Simulation summary

## hexagonal SrNiO3 (space group P63/mmc), at 9 GPa
HSE06 results
remark: doubtful: two programs disagree under PBEsol
reflectance (589 nm): 19.02 %
optical constant n at 589 nm: 2.547
Im(ñ) at 589 nm: 0.000
Im(ñ) at 193 nm: 1.297

## intermetallic SrFeHgGa2 (space group P4/mmm)
PBEsol results
remark: not the ground state; doubtful
reflectance (589 nm): 51.46 %
optical constant n at 589 nm: 4.296
Im(ñ) at 589 nm: 2.712
optical constant n at 193 nm: 0.947
Im(ñ) at 193 nm: 1.873

## arsenic trisulfide (space group P2_1/m), with the lattice vectors of Sb2S3
rev-vdW-DF2 results
reflectance (589 nm): 52.57 %
optical constant n at 589 nm: 3.570
Im(ñ) at 589 nm: 3.037
optical constant n at 193 nm: 1.099
Im(ñ) at 193 nm: 1.526
measured: unstrained As2S3 (amorphous): refractive index 2.3815 (at 10000 nm, 298 K)

## IrRh2Pt12 (space group I4/m), at 5 GPa
PBEsol results
reflectance (589 nm): 78.36 %
optical constant n at 589 nm: 2.088
Im(ñ) at 589 nm: 5.390
optical constant n at 193 nm: 1.140
Im(ñ) at 193 nm: 1.389

## La5CoSn (space group P4/mmm), -2.4% biaxial strain in the (001) plane
r2SCAN results
reflectance (589 nm): 58.75 %
optical constant n at 589 nm: 2.706
Im(ñ) at 589 nm: 3.536
optical constant n at 193 nm: 0.851
Im(ñ) at 193 nm: 2.100

## NiSi (space group Pmmn)
r2SCAN results
reflectance (589 nm): 51.88 %
optical constant n at 589 nm: 3.351
Im(ñ) at 589 nm: 2.988
optical constant n at 193 nm: 1.877
Im(ñ) at 193 nm: 2.662
measured: NiSi (Pnma): refractive index 1.167 (at 213.8 nm, polycrystalline film)